First-principles data

- bare (0001)-oriented titanium surface, surface Ti atom (bonded to H and 9 Ti; level with the adsorbate-free surface's top heavy atom; one of 4 alike) beside the adsorbed product of the step H2 → H* + H* (H2 dissociates at a bond to H), coverage 0.84 per nm²: r2SCAN ΔSCF on r2SCAN+rVV10 geometries (remark: its lab check passed, but had no case like this; the product may have lower forms) Ti 2p3/2 core-level binding energy (CLBE, Fermi-level reference, aligned to one measured peak) 453.74 eV, E_B(Ti 2p3/2) − E_B(substrate Ti 2p3/2) 0.01 eV, initial-state term of ΔE_B(Ti 2p3/2) relative to the substrate line 0.17 eV, final-state (screening) contribution to the Ti 2p3/2 binding energy shift from the substrate line -0.16 eV
- hexagonal NbSi₂ (No. 180), C40 structure, in tension along [10-10], other stresses relaxed: DFT-r2SCAN true stress at 15% tensile strain 25.9 GPa, true stress at 17.5% tensile strain 25.5 GPa, true stress at 20% tensile strain 18.9 GPa
- tetragonal Al₂SbAs (No. 115), point defect C_Al, an ordered alloy: r2SCAN+rVV10 with HSE06 band edges (remark: this method missed its lab check on levels) no-phonon line energy for hole trapping by the defect in charge state 0 0.81 eV, relaxation energy for hole capture in charge state 0 0.12 eV, mean phonon energy of the q → q + 1 hole-capture transition with q = 0 32 meV, HR factor S, lower limit (h⁺ capture, charge state 0) 3.8, classical energy barrier for hole capture by multiphonon emission at charge 0 0.98 eV, emission bandwidth at 300 K for hole capture by a center of charge 0 0.20 eV
- a-GaZnO (Ga:Zn = 5:1), Ga atom (bonded to 5 O; 3.22 Å from the defect) at interstitial H (charge -1; as a hydroxyl; nearest metals Zn at 2.3 Å, Ga at 2.3 Å, Ga at 2.4 Å, Ga at 2.7 Å and Ga at 3.0 Å): LAK on r2SCAN geometries (remark: such values missed their lab check; a learned potential made the glass; metals trap two of the electrons; includes a lasting rearrangement of the glass) ⁷¹Ga C_Q -14.8 MHz
- reaction of H₃PO₄ with SiF₃–OSiH₃ (model compound for SiO₂) that cleaves the Si–O linkage in aqueous solution, 1 further explicit water, etchant at 1 mol/L, associative path: ωB97M-V/SMD//B3LYP-D4 (remark: this method missed its lab check; in ωB97M-V/SMD it lies below a neighboring minimum, so is no barrier from that side) Gibbs free energy change at 25 °C from the separated reactants to transition state 1 (Si-O bond-forming step) 21.9 kJ mol⁻¹, ΔG(separated reactants → H-transfer TS3) at 25 °C 30.2 kJ mol⁻¹
- α-Al2O3 (R-3c), Be on Al's site, charge 0, spin 1/2, about C1 symmetry, nucleus: O with 4 Al at 1.87 to 2.03 Å, 2.46 Å from the atom with the most spin: DD-PBE0 on HSE06 geometries a_iso(¹⁷O) -21.2 MHz, electron–nuclear dipolar coupling constant T for ¹⁷O (A∥ = A_iso + 2T) -19.7 MHz, ¹⁷O quadrupole coupling constant -1.00 MHz, spin-up minus spin-down electron count in the atom's Voronoi cell 0.110 electrons
- a single W adatom on Cu(111) with Bi in a quarter of its top layer: RPBE (remark: not checked against measurements; the adatom is metastable, as it's lower once it enters or rearranges the surface; functionals disagree on its spin; the added element's arrangement is assumed) adatom migration barrier for hopping in the most favourable direction 0.665 eV
- non-crystalline Ta₂O₅, one Kr atom, at one cell's bottleneck, in a ring of 6 Ta and 6 O atoms, centred 1.66 Å from the nearest atom of the undisturbed glass, closest contact Kr to O 2.50 Å: rev-vdW-DF2 on r2SCAN+rVV10 geometries (remark: not checked against measurements; a learned potential made the glass; bonds of the glass change; one of the path's saddles is unconfirmed, so the barrier may be too low) activation energy for permeation, from the gas phase to the top of the easiest path through the glass 4.82 eV, diffusion activation energy E_D (maximum along the most favourable pathway through the glass, measured from the most stable site) 3.56 eV
- amorphous In-Ga-Zn oxide (In:Ga:Zn = 1:3:6), Ga atom (bonded to 4 O and 1 H; to 4 O without the defect; 1.74 Å from the defect) at interstitial H (charge -1; as H on metal; nearest metals Zn at 1.7 Å, Ga at 1.7 Å, Zn at 2.5 Å, Zn at 2.9 Å and Zn at 3.1 Å): LAK on r2SCAN geometries (remark: such values missed their lab check; a learned potential made the glass; usually not the lowest form at this charge) ⁷¹Ga C_Q 15.6 MHz
- a-InZnO (In:Zn = 1:5), O atom (neighbours Zn at 1.93 Å (which has 4 O), Zn at 1.94 Å (4 O), Zn at 2.01 Å (5 O), Zn at 2.18 Å (5 O)), defect-free, quenched sample 2, 1 eV broadening, energy scale calibrated to ZnO's measured peak: r2SCAN with a full core hole (remark: such values missed their lab check; a learned potential made the glass) O K-edge XANES onset energy at σ = 0.25 Mb 531.94 eV, center of gravity of the O K-edge absorption from 528 to 548 eV 538.48 eV, X-ray absorption peak energy E_p (O K edge, 1st of 3 peaks) 534.0 eV, O K-edge photoabsorption peak location (no. 2 of 3) 536.2 eV, O K-edge XAS peak energy E_peak (3rd of 3) 543.4 eV
- α-cristobalite SiO₂(101) with a single-silanol surface concentration of 4.9 × 10¹⁴ cm⁻², reaction O-Si(SiCl3)(OH)2* + H2O → O-Si(OH)3* + SiHCl3 (co-reactant's ligand exchange; following O-H* + Si2Cl6 → O-Si(SiCl3)Cl2* + HCl and then O-Si(SiCl3)Cl2* + H2O → O-Si(SiCl3)Cl(OH)* + HCl and then O-Si(SiCl3)Cl(OH)* + H2O → O-Si(SiCl3)(OH)2* + HCl; the grafted Si is bonded to one O of the surface; SiCl3 = trichlorosilyl), 1.63 nm² cell: r2SCAN+rVV10 (remark: so low a frequency is only rough) lower bound on the magnitude of the unstable-mode frequency at the transition state 80 cm⁻¹
- Ge–Si oxidation by H₂SO₅(aq) in SiGe modeled as the GeH(OH)₂-SiH₃ cluster, 3 further explicit waters, etchant at 1 mol/L, its parts already together, multistep oxidation: ωB97M-V/C-PCM//B3LYP-D4 (remark: this method missed its lab check) ΔG of the reactant complex vs. separated reactants (25 °C) 4.4 kJ mol⁻¹, G(TS1) − ΣG(isolated reactants) at 25 °C (Si–O bond formation and 2 H transfers) 78.4 kJ mol⁻¹, IM1 Gibbs energy minus the sum of the isolated reactant Gibbs energies (bond unbroken, T = 25 °C) 75.1 kJ mol⁻¹, ΔG(separated reactants → TS2) for Ge–Si bond cleavage with transfer of hydrogen at 25 °C 79.0 kJ mol⁻¹, Gibbs energy of the second reaction intermediate referenced to the infinitely separated reactants (after bond scission, with no group in its place, 25 °C) -13.7 kJ mol⁻¹, Gibbs energy of the third transition state relative to the separated reactants (Ge-O forms, O-O breaks and 3 H transfers, 25 °C) 38.4 kJ/mol